Calculated properties

Crystal  Space group  Method  Remark  E$_{mix}$ (ref. SnS$_{2}$ and NbS$_{2}$, both P-3m1) [meV/atom]
Nb3SnS8  P-3m1  LDA (VWN)  doubtful: it includes the strain energy of another functional's geometry  87.85